Simulation summary

| Crystal | Symmetry | Case | Method | Remark | Result |
|---|---|---|---|---|---|
| 21 µm of 3C-BN, doped to 2e15 cm⁻³ | - | - | GGA-PBEsol | - | energy above the parent binary compounds 0.0 meV/atom |
| B3 Ir1 S3 | Cm | (130) facet | r²SCAN | may be polar | γ_surf 1.08 J/m2 |
| As2 Cu1 Ni1 Zr1 | P3m1 | - | GGA-PBE | - | formation energy -0.54 eV/atom |
| LaPdBi | P-4m2 | (001) surface | r2SCAN+rVV10 | - | γ_surf 0.89 J/m2 |
| Au2 Th1 Zn2 | I4/mmm | - | GGA-PBE | - | density 12.14 g/cm3; signed distance to the hull of all other phases (positive above) 17 meV/atom; cohesive energy E_c 3.39 eV/atom; N(E_F) 0.52 per eV per atom |
| Ba1 Br3 Cs1 | R3c | - | HSE06 | - | theoretical lowest direct bandgap 5.64 eV |
| Br6 Cd2 Pb1 | R-3m | (0001) facet | r2SCAN+rVV10 | - | ionization potential (IP) 6.98 eV |
| As1 P3 Zr2 | P4/nmm | - | r²SCAN | - | density 5.57 g/cm3; signed distance to the hull of all other phases (positive above) 43 meV/atom; cohesive energy E_c 5.09 eV/atom; N(E_F) 0.34 per eV per atom |